formula, space group, functional, remark, energy of mixing from BaO and BaTe in the Fm-3m structure [meV/atom]
Ba₄Te₃O, "Pm3̄m, #221", OFR2, doubtful: the cell and its end members may not have kept one structure, 323.4